When HfSc2MnSe6 (P2/c) is calculated with r2SCAN+rVV10, the average volume per atom is 23.6 Å3/atom.
We ran r2SCAN on KBaNiIrO6 (C2/m) (remark: the magnetic order is undecided) and found that its magnetic moment is 0.00 μB/atom.